Computed values

| compound | symmetry | theory | magnetic moment [μB per atom] |
|---|---|---|---|
| Tl2Te3 | Cmcm | r2SCAN | 0.0 |
| LiSbTeO6 | R3, no. 146 | r2SCAN | 0.0 |